{"compound": "stannite Cu2CdSiTe4", "method": "MACE-MPA-0 (machine-learned potential)", "enthalpy of formation [eV atom⁻¹]": -0.2}
{"compound": "tetragonal AlVO4", "space_group": "P-42_1m, No. 113", "system": "at 4 gigapascals", "method": "PBEsol", "mean atomic volume [Å³ per atom]": 9}